With rev-vdW-DF2, we obtain for bilayer PbBr2 with CdI2-type layers in parallel AbC AbC registry (sites lettered from the bottom, anions in capitals) (remark: not checked against measurements) an interlayer shear mode of rigid layers of 13.2 cm^-1 and an interlayer breathing mode frequency in the rigid-layer approximation of 21.7 cm^-1.
With rev-vdW-DF2, we obtain for a bilayer of α-In2Se3-type Al2Se3 (fourfold side up) on α-In2Se3-type Al2Se3 (fourfold side down) in AbBcA BcAaB stacking (sites lettered from the bottom, anions in capitals) (remark: not checked against measurements) an interlayer shear mode of rigid layers of 15.1 cm^-1 and an interlayer breathing mode frequency in the rigid-layer approximation of 26.4 cm^-1.